When Sc4O (Cmm2, orthorhombic) is calculated with DFT-r2SCAN, the max. atomic moment is 0.39 μB, the Js is 0.00 T, the Fermi-level spin polarization magnitude is 0.00 % and the energy advantage of parallel spin alignment over the best alternative arrangement is -5 meV per magnetic atom.
When NbTeSe (P3m1, trigonal) is calculated with vdW-DF3-opt2 (remark: the magnetic order is undecided), the max. atomic moment is 0.12 μB, the Js is 0.03 T, the Fermi-level spin polarization magnitude is 4 % and the energy advantage of parallel spin alignment over the best alternative arrangement is 1 meV per magnetic atom.
When Co3C (Pnma, orthorhombic) is calculated with DFT-r2SCAN, the max. atomic moment is 1.38 μB, the Js is 1.27 T, the Fermi-level spin polarization magnitude is 60 % and the energy advantage of parallel spin alignment over the best alternative arrangement is 43 meV per magnetic atom.
When SnCoHf (P-62m, hexagonal) is calculated with DFT-r2SCAN, the max. atomic moment is 1.24 μB, the Js is 0.00 T, the Fermi-level spin polarization magnitude is 0.00 % and the energy advantage of parallel spin alignment over the best alternative arrangement is -73 meV per magnetic atom.
We ran DFT-r2SCAN on Ca5Ge2Bi (I4/mcm) (remark: the magnetic order is undecided) and found that its max. atomic moment is 0.06 μB, its Js is 0.05 T and its Fermi-level spin polarization magnitude is 32 %.
We ran DFT-r2SCAN on RuY6O12 (R-3, rhombohedral) (remark: the magnetic order is undecided) and found that its max. atomic moment is 1.10 μB, its Js is 0.09 T and its energy advantage of parallel spin alignment over the best alternative arrangement is 0.0 meV per magnetic atom.
When V4CrFe3O16 (P2/m, monoclinic) is calculated with r²SCAN+U, the max. atomic moment is 4.00 μB, the Js is 0.08 T and the energy advantage of parallel spin alignment over the best alternative arrangement is -20 meV per magnetic atom.
When Sc6Al2O (Fm-3m) is calculated with DFT-r2SCAN (remark: the magnetic order is undecided), the max. atomic moment is 0.14 μB, the Js is 0.00 T, the Fermi-level spin polarization magnitude is 0.00 % and the energy advantage of parallel spin alignment over the best alternative arrangement is -1 meV per magnetic atom.